First-principles data

Task: estimate the r²SCAN with HSE06 band edges result for a Mg dopant on a Si site in β-Si3N4 (in the growth regime where the defect forms most readily) (remark: further charges may be stable).
Answer: formation energy at the VBM for charge state -1 6.01 eV and formation energy at the VBM for charge state -2 7.63 eV